Crystal	System	Functional	Remark	Result
reaction Rh(cod)(Cp)* → Rh(cyclo[CH2CH2CHCHCH2CHCHCH])(Cp)* + H* on Rh(111) precovered with 3.8 NH per nm²	1.57 nm² cell, cod: 1,5-cyclooctadiene	RPBE//rev-vdW-DF2	the reactant is unbound in this method, so this means little	activation barrier relative to the adsorbed reactant 1.13 eV
formation of surface-bound Al(N(CH3)2)I and N(CH3)2 species from adsorbed Al(N(CH3)2)2I on the (111) face of Al3Sc terminated by aluminum and scandium	-	r²SCAN+rVV10//rev-vdW-DF2	the same calculation in rev-vdW-DF2 missed its lab check	activation barrier relative to the adsorbed reactant 0.69 eV; transition-state level on the energy profile, with the gas-phase reactant as zero -1.61 eV
the reaction TaF3* → TaF2* + F* on N-terminated ε-TaN(10-11)	-	r²SCAN+rVV10//rev-vdW-DF2	the same calculation in rev-vdW-DF2 missed its lab check	activation barrier relative to the adsorbed reactant 0.43 eV; transition-state level on the energy profile, with the gas-phase reactant as zero -4.96 eV
CHC(O)O* → CC(O)O* + H* on Mo(110)	-	r²SCAN+rVV10//rev-vdW-DF2	the same calculation in rev-vdW-DF2 missed its lab check	activation barrier relative to the adsorbed reactant 0.71 eV
Al(C2H5)2F* → Al(C2H5)2* + F* on the Al-terminated Al3Ta(110) surface	-	r²SCAN+rVV10//rev-vdW-DF2	the same calculation in rev-vdW-DF2 missed its lab check; the top lies below the separated reactants or products	activation barrier relative to the adsorbed reactant 0.77 eV; transition-state level on the energy profile, with the gas-phase reactant as zero -1.24 eV
the reaction CH2NH* → CH2N* + H* on Ru(10-15)	-	optB88-vdW//rev-vdW-DF2	the same calculation in rev-vdW-DF2 missed its lab check	activation barrier relative to the adsorbed reactant 1.18 eV; transition-state level on the energy profile, with the gas-phase reactant as zero -1.10 eV
SiHBr2* → SiBr2* + H* on the Si-terminated TaSi2(10-12) surface	-	optB88-vdW//rev-vdW-DF2	the same calculation in rev-vdW-DF2 missed its lab check	activation barrier relative to the adsorbed reactant 0.20 eV
decomposition of adsorbed Al(CH3)Cl to adsorbed AlCl and adsorbed CH3 on Al-terminated θ-CuAl2(001)	-	r²SCAN+rVV10//rev-vdW-DF2	the same calculation in rev-vdW-DF2 missed its lab check	activation barrier relative to the adsorbed reactant 0.70 eV
reaction CO* → C* + O* on Si-terminated hexagonal MoSi2(10-11)	-	RPBE//rev-vdW-DF2	-	activation barrier relative to the adsorbed reactant 1.46 eV; transition-state level on the energy profile, with the gas-phase reactant as zero 0.50 eV
the reaction AlH2Br* → AlH2* + Br* on Al-terminated γ-TiAl(110)	-	RPBE//rev-vdW-DF2	a bond is so stretched that an adsorbate may be little more than its pieces	activation barrier relative to the adsorbed reactant 0.45 eV
IrF6* → IrF5* + F* on Ir(111)	-	RPBE//rev-vdW-DF2	-	activation barrier relative to the adsorbed reactant 0.47 eV; transition-state level on the energy profile, with the gas-phase reactant as zero -0.74 eV
elementary step *Al(Me-amd)(C2H5) → *Al(Me-amd) + *C2H5 over Al/Co-terminated CoAl(110)	Me-amd: N,N'-dimethylacetamidinate	optB88-vdW//rev-vdW-DF2	the same calculation in rev-vdW-DF2 missed its lab check	activation barrier relative to the adsorbed reactant 0.33 eV
CHNH* → HCN* + H* on C49 TiSi2(021) (Si-terminated, a < c < b setting)	-	rev-vdW-DF2	this method missed its lab check	activation barrier relative to the adsorbed reactant 0.81 eV
reaction Ti(N(CH3)2)2Cl* → Ti(N(CH3)2)2* + Cl* on Al-terminated Al3Ti(110)	-	RPBE//rev-vdW-DF2	-	activation barrier relative to the adsorbed reactant 0.39 eV
reaction SiOC(CH3)(CHC(CH3)(O))* → acac* + Si* on Si-terminated MnP-type RhSi(011) (axes b < a < c)	acac: acetylacetonate	optB88-vdW//rev-vdW-DF2	the same calculation in rev-vdW-DF2 missed its lab check	activation barrier relative to the adsorbed reactant 0.89 eV
the reaction C2H2* → 2 CH* on Mo/N-terminated β-Mo2N(001)	-	rev-vdW-DF2	this method missed its lab check	activation barrier relative to the adsorbed reactant 1.59 eV; transition-state level on the energy profile, with the gas-phase reactant as zero -1.17 eV
SiH3CH3_ads → CH3_ads + SiH3_ads step on the Ru/Si-terminated surface of CsCl-type RuSi(110)	-	r²SCAN+rVV10//rev-vdW-DF2	the same calculation in rev-vdW-DF2 missed its lab check; it probably has a faster way to split	activation barrier relative to the adsorbed reactant 1.45 eV; transition-state level on the energy profile, with the gas-phase reactant as zero -0.41 eV
the reaction Rh(CH3C(CH2)CH3)F5* → RhF5* + CH3C(CH2)CH3* on Al/Rh-terminated RhAl(110)	-	optB88-vdW//rev-vdW-DF2	the same calculation in rev-vdW-DF2 missed its lab check; only an estimate, as no saddle converged	activation barrier relative to the adsorbed reactant 0.38 eV
the reaction cyclo[C(CH2CH3)(O)CHCHCHCH]* → CH3CH2C(O)CHCHCHCH* on Co(0001)	-	rev-vdW-DF2	this method missed its lab check	activation barrier relative to the adsorbed reactant 0.40 eV
PF3* → PF2* + F* on the Si-terminated NiSi2(111) surface	-	optB88-vdW//rev-vdW-DF2	the same calculation in rev-vdW-DF2 missed its lab check	activation barrier relative to the adsorbed reactant 0.77 eV; transition-state level on the energy profile, with the gas-phase reactant as zero 0.40 eV
CCHCHCHCHO* → CCHCHCHCO* + H* on Ni(111)	-	rev-vdW-DF2	this method missed its lab check	activation barrier relative to the adsorbed reactant 0.63 eV
the reaction CHC(CF)O* → CHC(C)O* + F* on Cu(111)	-	r²SCAN+rVV10//rev-vdW-DF2	the same calculation in rev-vdW-DF2 missed its lab check	activation barrier relative to the adsorbed reactant 0.90 eV
bond-breaking step that turns adsorbed CH3NCH2 into adsorbed CH3NCH plus hydrogen adatom on Al/Ni-terminated NiAl(110)	-	r²SCAN+rVV10//rev-vdW-DF2	the same calculation in rev-vdW-DF2 missed its lab check	activation barrier relative to the adsorbed reactant 0.25 eV; transition-state level on the energy profile, with the gas-phase reactant as zero -1.05 eV
CH3CH2CH2CH* → CH3CH2CH2C* + H* on the Si-terminated NbSi2(10-12) surface	-	optB88-vdW//rev-vdW-DF2	the same calculation in rev-vdW-DF2 missed its lab check	activation barrier relative to the adsorbed reactant 0.54 eV